Computed values

| Crystal | Symmetry | Case | Theory | Atomic volume [Å³/atom] |
|---|---|---|---|---|
| Mn₂NiMoO₆ | R3 | at a pressure of 4 GPa | SevenNet-l3i5 (machine-learned potential) | 11 |